Formula	Space group	Case	experiment	Functional	Result
Pt2CuAu	Fm-3m	-	-	PET-MAD-S 1.6 (machine-learned potential)	lowest zone-center optical phonon frequency (negative if imaginary) 93.86 cm^-1
YSc4N5	R-3m	-	-	PET-OMAD-S (machine-learned potential)	lowest zone-center optical phonon frequency (negative if imaginary) 116.3 cm^-1
Pb3ZnS2Se2	I4/mmm	-	-	PET-OMAD-S (machine-learned potential)	lowest zone-center optical phonon frequency (negative if imaginary) -93.28 cm^-1
B1 aluminum nitride	-	-3% equibiaxial strain in (001)	-	PET-MAD-S 1.6+D3(BJ) (machine-learned potential)	lowest zone-center optical phonon frequency (negative if imaginary) 342.2 cm^-1
L12 NbRu3	Pm-3m	-1.6% biaxial strain in the (001) plane	-	DFT (PBEsol)	lowest zone-center optical phonon frequency (negative if imaginary) 145.9 cm^-1
CdHgSeTe	P3m1	under uniaxial strain of -1% in the [0001] direction	-	PBE+D3(BJ)	lowest zone-center optical phonon frequency (negative if imaginary) 19.29 cm^-1
ordered W0.5Mo0.5Te2	P-6m2	+0.5% equibiaxial strain in (0001)	-	optB88-vdW	lowest zone-center optical phonon frequency (negative if imaginary) 19.47 cm^-1
CsTlTiH6	P3m1	-	-	DFT (PBE)	lowest zone-center optical phonon frequency (negative if imaginary) 46.71 cm^-1
In3Bi	Fm-3m	-	-	PET-OMat-S (machine-learned potential)	lowest zone-center optical phonon frequency (negative if imaginary) 53.99 cm^-1
Hf4AgZnAl6	C2/m	-	-	MACE-MPA-0 (machine-learned potential)	lowest zone-center optical phonon frequency (negative if imaginary) 75.14 cm^-1
ZnSnS2	R-3m	-	-	PET-OMat-S (machine-learned potential)	lowest zone-center optical phonon frequency (negative if imaginary) -82.57 cm^-1
ordered W0.5Mo0.5S2	-	2D sheet, uniaxially strained in-plane by +3%, normal to a shortest lattice vector, remaining dimensions unchanged	-	Stillinger-Weber (force field)	lowest zone-center optical phonon frequency (negative if imaginary) 138.9 cm^-1
In2PAs	P-4m2	+1.6% biaxial strain in the (110) plane, other dimensions held	-	GFN1-xTB (tight binding)	lowest zone-center optical phonon frequency (negative if imaginary) 43.62 cm^-1
MgZnO2	P3m1	-3% uniaxial strain along [11-20]	-	DFT (PBEsol)	lowest zone-center optical phonon frequency (negative if imaginary) 122.3 cm^-1; ε∞ (isotropic average) 3.793; n∞ (orientational average) 1.948
Au3Cu	Pm-3m	+2% uniaxial strain along [001], other dimensions held	-	EAM (force field)	lowest zone-center optical phonon frequency (negative if imaginary) 76.04 cm^-1
BaRu2Bi2	I4/mmm	-	-	DFT (PBE)	lowest zone-center optical phonon frequency (negative if imaginary) 59.20 cm^-1
octalithium plumbate	R-3	-	-	DFT (PBE)	lowest zone-center optical phonon frequency (negative if imaginary) 162.3 cm^-1; ε∞ (isotropic average) 3.727; n∞ (orientational average) 1.931
Hg10SSe8Te	Cm	-	-	Stillinger-Weber (force field)	lowest zone-center optical phonon frequency (negative if imaginary) 34.01 cm^-1
hcp Mg	P63/mmc	-	-	LAK	lowest zone-center optical phonon frequency (negative if imaginary) 140.3 cm^-1
CdZnSSe	P3m1	keeping the HgZnSSe lattice	-	DFT (PBEsol)	lowest zone-center optical phonon frequency (negative if imaginary) 28.21 cm^-1
SrAuAs	P6_3/mmc	-3% equibiaxial strain in (10-10)	-	PET-OMat-S (machine-learned potential)	lowest zone-center optical phonon frequency (negative if imaginary) 41.38 cm^-1
ordered Cd0.2Zn0.8S	I-4m2	-	-	DFT (PBE)	lowest zone-center optical phonon frequency (negative if imaginary) 34.14 cm^-1
BaCaF2Cl2	P4mm	+1.6% uniaxial strain along [001]	-	DFT (LDA)	lowest zone-center optical phonon frequency (negative if imaginary) 106.3 cm^-1; ε∞ (isotropic average) 3.224; n∞ (orientational average) 1.796; birefringence (ne − no) -0.025
willemite-II silicon nitride	I-43d	-1% equibiaxial strain in (001)	unstrained Si3N4 (amorphous): electronic permittivity 4.2, refractive index 2 (transparent range)	DFT (PBEsol)	lowest zone-center optical phonon frequency (negative if imaginary) 270.2 cm^-1; ε∞ (isotropic average) 4.721; n∞ (orientational average) 2.173; birefringence (ne − no) 0.007